First-principles data

According to r2SCAN+rVV10, P63/mmc TaS2(0001) on Pm-3m ScF3(110) has a shortest distance across of 2.94 Å and an interface dipole of -0.939 eV.

According to r2SCAN+rVV10, P6222 NbSi2(0001) on Fd-3m Ge(111) has a shortest distance across of 2.51 Å and an interface dipole of -0.930 eV.

According to r2SCAN+rVV10, a Zr$_3$Al$_3$C$_5$(0001)/BAs(111)B stack has a shortest distance across of 1.37 Å and an interface dipole of -2.31 eV.

At the r2SCAN+rVV10 level, a ScPt$_3$(100)/ZnTe(100) stack shows a shortest distance across of 2.49 Å and an interface dipole of -0.625 eV.

At the r2SCAN+rVV10 level, a HfSi(110)/NaCl(100) stack shows a shortest distance across of 2.59 Å and an interface dipole of 0.925 eV.

According to r2SCAN+rVV10, a Co$_2$FeAl(110)/ZnAl$_2$O$_4$(110) stack has a shortest distance across of 1.86 Å and an interface dipole of -0.192 eV.

According to r2SCAN+rVV10, a Nb$_2$AlC(10-10)/BaGeF$_6$(11-20) stack has a shortest distance across of 2.14 Å and an interface dipole of 0.799 eV.

According to r2SCAN+rVV10, a TiO$_2$(112) (I4$_1$/amd)/AlP(100) stack has a shortest distance across of 1.80 Å.

According to r2SCAN+rVV10, rhombohedral BaSnF6 (11-20) grown on cubic Si (111), coincidence cell 2 has a shortest distance across of 1.66 Å.

According to r2SCAN+rVV10, an Al(100)/CaS(100) stack has a shortest distance across of 2.72 Å and an interface dipole of 1.58 eV.

According to r2SCAN+rVV10, Fm-3m Ag(100) on Fm-3m KCl(100) has a shortest distance across of 3.04 Å and an interface dipole of 1.19 eV.

At the r2SCAN+rVV10 level, an α-W(100)/LiF(100) stack shows a shortest distance across of 2.49 Å and an interface dipole of 2.63 eV.

According to r2SCAN+rVV10, P63/mmc Cd(0001) on Fd-3m C(111), fit 3 has a shortest distance across of 2.28 Å.

At the r2SCAN+rVV10 level, a Ti$_3$Al(10-10)/GaSb(110) stack shows a shortest distance across of 2.53 Å and an interface dipole of -0.906 eV.

At the r2SCAN+rVV10 level, a Ta$_2$Te$_3$(20-1)/NaErS$_2$(0001) stack shows a shortest distance across of 3.12 Å and an interface dipole of 1.42 eV.

At the r2SCAN+rVV10 level, a TiSi$_2$(111) (Fddd)/MoO$_3$(100) stack shows a shortest distance across of 1.63 Å and an interface dipole of -1.96 eV.

At the r2SCAN+rVV10 level, an AuSn(0001)/KInTe$_2$(100) stack shows a shortest distance across of 2.65 Å and an interface dipole of 0.143 eV.